Task: estimate the HSE06 + SOC result for electron carriers in W3MoSe4S4 (P-6m2, #187).
Answer: Seebeck coefficient at 300 K (doping 1e+18 per cm³) -488 μV/K, Seebeck coefficient at 300 K (doping 1e+19 per cm³) -292 μV/K, Seebeck coefficient at 300 K (doping 1e+20 per cm³) -105 μV/K and Seebeck coefficient at 300 K (doping 1e+21 per cm³) -35 μV/K

Task: estimate the r2SCAN+rVV10 result for V3MoS8 (Cm, #8) (temp. 300 K).
Answer: cubic forces at classical thermal displacements percent of harmonic 13, four phonon percent of heat carrying phonons scattering 3 and tunnelling percent of conductivity 1

Task: estimate the r2SCAN result for BaZnTe2O7 (Ama2, #40) (temp. 300 K).
Answer: lattice thermal conductivity within one 100 nm grain (a) 3.7 W/(m K), lattice thermal conductivity within one 100 nm grain (b) 1.1 W/(m K) and lattice thermal conductivity within one 100 nm grain (c) 2.5 W/(m K)

Q: What does r2SCAN give for RbO2H2F (P-421m)?
A: The mean phonon frequency (Rb) is 78 cm-1, the mean phonon frequency (O) is 402 cm-1, the mean phonon frequency (H) is 1741 cm-1 and the mean phonon frequency (F) is 198 cm-1.

Task: estimate the HSE06 + SOC result for electron carriers in AgCd2AlS4 (I-42m, #121).
Answer: highest power factor over relaxation time (300 K) 1.9 ×10¹⁰ W/(m K² s), highest power factor over relaxation time (600 K) 5.1 ×10¹⁰ W/(m K² s) and highest power factor over relaxation time (900 K) 9.2 ×10¹⁰ W/(m K² s)

Q: What does r2SCAN give for Li(O2)4 (R-3m, #166) (remark: may be too low, without LO-TO splitting)?
A: The highest phonon frequency is 1580 cm-1.

Task: estimate the HSE06 + SOC result for electrons in 2H-MoSe2 (P63/mmc).
Answer: Seebeck coefficient at 600 K (doping 1e+18 per cm³) -689 μV/K, Seebeck coefficient at 600 K (doping 1e+19 per cm³) -491 μV/K, Seebeck coefficient at 600 K (doping 1e+20 per cm³) -298 μV/K and Seebeck coefficient at 600 K (doping 1e+21 per cm³) -132 μV/K

Task: estimate the r2SCAN+rVV10 result for C3H4CuN3S (P21/c).
Answer: rms displacement at 298 K (N, a) 0.119 Å, rms displacement at 298 K (N, b) 0.123 Å, rms displacement at 298 K (N, c) 0.106 Å, rms displacement at 298 K (H, a) 0.202 Å, rms displacement at 298 K (H, b) 0.217 Å and rms displacement at 298 K (H, c) 0.212 Å

Task: estimate the HSE06 + SOC result for ordered Cd0.8Zn0.2O (R3m, #160).
Answer: undoped carriers of each sign (600 K) 1.4e+15 per cm³ and undoped carriers of each sign (900 K) 8.8e+16 per cm³

Task: estimate the r2SCAN result for SrGeSeO6 (P312, #149) (temp. 600 K).
Answer: lattice thermal conductivity (a) 6.4 W/(m K), lattice thermal conductivity (b) 6.4 W/(m K) and lattice thermal conductivity (c) 3.2 W/(m K)

Task: estimate the r2SCAN + SOC result for valence-band holes in AgAuTe (C2/m, #12) (remark: The undoped crystal's own electrons and holes change the coefficient by 10 μV/K or more up to 10²¹ per cm³ at 300 K, up to 10²¹ at 600 K and up to 10²¹ at 900 K, and the second set's often at heavier doping and lower temperature too. Those values hang on the overlap, and on giving electrons and holes the same relaxation time. r2SCAN can close a real gap. HSE06 gives these bands no gap).
Answer: Seebeck coefficient at 600 K (doping 1e+18 per cm³) 15 μV/K, Seebeck coefficient at 600 K (doping 1e+19 per cm³) 15 μV/K, Seebeck coefficient at 600 K (doping 1e+20 per cm³) 17 μV/K and Seebeck coefficient at 600 K (doping 1e+21 per cm³) 27 μV/K

Q: What does r2SCAN give for MgZn2(AsO4)2 (P21/c, #14)?
A: The isochoric specific heat at 298 K is 0.549 J/(g K).

Task: estimate the r2SCAN result for Cu2ScInO4 (P-3m1, #164).
Answer: volume 13.2 Å³/atom

Task: estimate the r2SCAN result for cobalt antimony sulfide (Pbca, #61).
Answer: mean on site force constant (Co) 209 N/m, mean on site force constant (Sb) 186 N/m and mean on site force constant (S) 181 N/m

Q: What does r2SCAN give for T2-MgAl2C2 (P-3m1) (at 300 K)?
A: The frequency below which heat is carried in 100 nm grains (50%) is 190 cm-1 and the frequency below which heat is carried in 100 nm grains (90%) is 423 cm-1.

Task: estimate the r2SCAN result for YCuZnAs2 (P3m1) (at 300 K).
Answer: median free path (heat carriers) 30 nm, median speed (heat carriers) 2.5 km/s and median lifetime (heat carriers) 11 ps